(001) tetragonal strontium molybdate surface; band alignment in G0W0 (on r²SCAN's bands); ionization energy (G0W0): 8.65 eV; electron affinity from one-shot GW: 2.47 eV; height of the G0W0 conduction band minimum above the proton reduction level at pH 7: 1.56 eV; G0W0 driving force for oxygen evolution at pH 7: 3.39 eV; G₀W₀ minimum band-edge margin for overall water splitting at neutral pH on the lowest-energy surface: 1.56 eV